Simulation summary

r²SCAN run on orthorhombic Na3Sr2TaO6 in No. 70, (010)-oriented surface finished: surface energy γ = 0.62 J m⁻²
r2SCAN+rVV10 run on monoclinic Cu2Al2Te3Se in No. 5, (001)-oriented surface finished: surface energy γ = 0.57 J m⁻²
r2SCAN+U+rVV10 run on monoclinic cupric oxide (CuO) in No. 14, (031)-oriented surface (remark: perhaps lowered by a distortion) finished: surface energy γ = 1.75 J m⁻²
r²SCAN run on WMoTeSe3 in Cm, (113) surface (remark: may be polar) finished: surface energy γ = 0.60 J m⁻²
r²SCAN run on orthorhombic magnesium metasilicate perovskite, (001)-oriented surface finished: surface energy γ = 1.09 J m⁻²
r²SCAN run on CrB-type tantalum monoboride, (041)-oriented surface finished: surface energy γ = 3.65 J m⁻²
r2SCAN+rVV10 run on trigonal Sc7Zr2N6 in No. 162, (10-13)-oriented surface finished: surface energy γ = 2.46 J m⁻²
r²SCAN run on orthorhombic BaCaSiO4 in No. 62, (010)-oriented surface finished: surface energy γ = 1.00 J m⁻²
r²SCAN run on TiMo3C4 in Pm, (201) surface finished: surface energy γ = 2.26 J m⁻²
r²SCAN run on orthorhombic ordered Cd0.5Zn0.5O in No. 33, (010)-oriented surface finished: surface energy γ = 1.03 J m⁻²
r2SCAN+D4 run on monoclinic ZrSb3 in No. 11, (001)-oriented surface finished: surface energy γ = 0.21 J m⁻²
r²SCAN run on cubic potassium hexafluoromolybdate(III) (K3MoF6) in No. 206, (111)-oriented surface finished: surface energy γ = 0.37 J m⁻²
r²SCAN run on monoclinic Li4Ca2MgSi2N6 in No. 12, (10-1)-oriented surface finished: surface energy γ = 1.16 J m⁻²
r²SCAN run on Ho2Pt in I4/mcm, (312) surface finished: surface energy γ = 0.98 J m⁻²
r2SCAN+rVV10 run on rhombohedral tin(II) telluride, (12-32)-oriented surface finished: surface energy γ = 0.40 J m⁻²
r2SCAN+rVV10 run on luzonite-type In3GaAs4 in P-43m, (110) surface finished: surface energy γ = 0.71 J m⁻²
r²SCAN run on rhombohedral Ti4CoBe3 in No. 166, (12-38)-oriented surface finished: surface energy γ = 2.54 J m⁻²
r2SCAN+rVV10 run on monoclinic Sb3Te2S2 in No. 12, (100)-oriented surface (remark: perhaps lowered by a distortion) finished: surface energy γ = 0.21 J m⁻²
r²SCAN run on cubic BaPbAlTaO6 in No. 216, (211)-oriented surface finished: surface energy γ = 1.17 J m⁻²
r2SCAN+U run on tetragonal CuCoO2 in No. 131, (114)-oriented surface finished: surface energy γ = 1.14 J m⁻²
r²SCAN run on hexagonal NdBe2BN3H in No. 190, (0001)-oriented surface, alt. termination (remark: may be polar) finished: surface energy γ = 1.71 J m⁻²
r²SCAN run on trigonal Ti12Pt2Au4C9 in No. 164, (0001)-oriented surface finished: surface energy γ = 0.84 J m⁻²
r²SCAN run on SrCuScS3 in Cmcm, (011) surface finished: surface energy γ = 0.57 J m⁻²
r2SCAN+rVV10 run on rhombohedral scandium oxyfluoride (ScOF) in No. 166, (10-11)-oriented surface finished: surface energy γ = 0.93 J m⁻²